[rev-vdW-DF2//r2SCAN+rVV10] Cl-covered Pd(110) at a coverage of 18.7 Cl atoms/nm², starting from the clean surface, reaction HCl(g) → Cl(surface) + 1/2 H2(g), 0.86 nm² supercell (remark: r2SCAN+rVV10 missed its lab check; a rebuilt layer, which a real surface needn't reach; its electronic state is in doubt; r2SCAN+rVV10's magnetism here may be an artefact): mean reaction energy (from zero up to this coverage) = -0.31 eV
[ωB97X-D3(BJ)] gaseous MoOCl(NEtMe), name: chloro(ethylmethylamido)oxomolybdenum (remark: a ground state's spin is unsure): Hirshfeld charge on the Mo atom = 0.67 e, Hirshfeld charge on the O atom = -0.36 e, Hirshfeld charge on the Cl atom = -0.28 e, Hirshfeld charge on the ethylmethylamido ligand = -0.03 e, Hirshfeld spin population on the Mo atom = 1.79, Hirshfeld spin population on the O atom = -0.01
[DD-r2SCAN] monoclinic HfZrO₄ (space group No. 7), Pt(Hf) defect, net spin moment: 0 μB for charge -2, 1 μB for charge -3, metastable defect configuration for charge -3 (remark: one charge is never the lowest (negative U)): transition level above valence band (-2/-3) = 5.12 eV, transition level below conduction band (-2/-3) = 1.22 eV
[RPBE on rescaled rev-vdW-DF2 geometries] Ge in place of one Zr atom 4.3 Å below the Si-terminated ZrSi2(021) surface, axes c < a < b (remark: the same calculation in rev-vdW-DF2 missed its lab check on pure metals): substitution energy (Ge taken from solid Ge, Zr returned to solid Zr) = 4.55 eV
[HSE06 at r2SCAN's lattice] alpha-quartz SiO₂ (space group No. 154), N(O)–B(Si) pair, charge +1, C1 symmetry, local vibrational mode: the 2nd highest of 3 (remark: its lab check passed, but had no case like this; may lie within the host's longitudinal optical band): harmonic wavenumber = 1336 cm-1
[LDA] tetragonal ZrO₂:Sn (P42/nmc, Sn at 18.8% of cations), zero stress, one Zr₂₆Sn₆O₆₄ special quasirandom structure (SQS) (remark: not checked against measurements): mean optical permittivity = 5.46
[ωB97M-V//ωB97X-D3(BJ)] gaseous AlMe2(NHtBu), name: (tert-butylamido)dimethylaluminium: vertical ionization energy = 8.53 eV
[r2SCAN ΔSCF on r2SCAN+rVV10 geometries] hydroxylated α-Al₂O₃(0001) surface with 15.3 bridging OH groups per nm², Ga atom (in C2H6Ga; bonded to 2 C, and to 2 O of the surface) of the adsorbed product of the step O-H* + GaMe3 → O-GaMe2* + CH4, adsorbate coverage of 0.73 per nm² (remark: its lab check passed, but had no case like this; its calibration, in a metal, may not carry over; the product may have lower forms): core-level Ga 2p3/2 binding energy (from the vacuum level of the adsorbate-free surface, calibrated to one measured line) = 1121.32 eV